* Sr2Ni6Sn (C2/m), +1% uniaxial strain along [100]: HSE06 electronic density of states near the Fermi level (within about 0.2 eV) 0.300 states/eV per atom, strain energy 0.308 meV/atom, axial stress under uniaxial loading (tensile positive) 0.426 GPa
* Ca₂Co₂N₃ (C2/m), at 10 GPa: PBEsol electronic density of states near the Fermi level (within about 0.2 eV) 0.757 states/eV per atom, largest atomic spin magnetic moment 0.000 μ_B, spin polarization near E_F -4.01 %
* Nb3Si2 (P4/mbm), at 15 GPa: vdW-DF3-opt1 (remark: doubtful: the average over energy may be far from the value at the Fermi level itself, and can even change the other way) electronic density of states near the Fermi level (within about 0.2 eV) 0.679 states/eV per atom
* MgMnRhPt (F-43m): LDA electronic density of states near the Fermi level (within about 0.2 eV) 0.450 states/eV per atom, mean Fermi velocity ⟨v_F⟩ 2.662 10⁵ m/s, spin polarization near E_F 53.74 %, largest atomic spin magnetic moment 3.310 μ_B
* Ti₂AlC MAX phase, +1% uniaxial strain along [0001]: r2SCAN electronic density of states near the Fermi level (within about 0.2 eV) 0.328 states/eV per atom, strain energy 1.182 meV/atom, axial stress under uniaxial loading (tensile positive) 2.703 GPa
* FeNi₂Ga (P4/mmm): PBEsol+SOC electronic density of states near the Fermi level (within about 0.2 eV) 0.914 states/eV per atom, largest atomic spin magnetic moment 2.396 μ_B, largest orbital moment magnitude on any atom 0.086 μ_B
* Ni₃Rh₃Al₂ (Pmmm), on the lattice of Pt3Rh3Al2: optB88-vdW electronic density of states near the Fermi level (within about 0.2 eV) 1.256 states/eV per atom, spin polarization near E_F -7.12 %, largest atomic spin magnetic moment 0.290 μ_B
* Zr₃Cu₄SiGe (P6̄): r2SCAN-L electronic density of states near the Fermi level (within about 0.2 eV) 0.367 states/eV per atom
* CuAl₅ (P3̄m1): rSCAN electronic density of states near the Fermi level (within about 0.2 eV) 0.386 states/eV per atom
* Lu3ScGe4 (Cm), -1% biaxial strain in the (010) plane: rev-vdW-DF2 (remark: doubtful: the average over energy may be far from the value at the Fermi level itself, and can even change the other way) electronic density of states near the Fermi level (within about 0.2 eV) 0.465 states/eV per atom
* L12-ordered Fe₃Pt, +1% biaxial strain in the (111) plane: LDA electronic density of states near the Fermi level (within about 0.2 eV) 1.335 states/eV per atom, mean Fermi velocity ⟨v_F⟩ 2.779 10⁵ m/s, spin polarization near E_F -32.93 %, largest atomic spin magnetic moment 2.583 μ_B [measured: unstrained Fe3Pt (ordered fcc, Pm-3m): ordered moment 2.7 μB (for Fe)]
* Ti6In2N (P-3m1), at 3 GPa: r2SCAN+SOC electronic density of states near the Fermi level (within about 0.2 eV) 1.053 states/eV per atom
* AgCu3In (P-1): MS-PBEl electronic density of states near the Fermi level (within about 0.2 eV) 0.293 states/eV per atom
* Zr₅Te₄ (I4/m), +0.8% biaxial strain in the (001) plane: r2SCAN electronic density of states near the Fermi level (within about 0.2 eV) 0.609 states/eV per atom, strain energy 1.310 meV/atom, average in-plane stress (tensile positive) 1.005 GPa
* Ru (Fm3̄m), +1% biaxial strain in the (111) plane, other dimensions held: rSCAN electronic density of states near the Fermi level (within about 0.2 eV) 1.077 states/eV per atom, mean Fermi velocity ⟨v_F⟩ 6.905 10⁵ m/s, strain energy 6.569 meV/atom, average in-plane stress (tensile positive) 7.694 GPa
* InPbSb (P6₃mc), on the lattice of InSnSb: HSE06 electronic density of states near the Fermi level (within about 0.2 eV) 0.311 states/eV per atom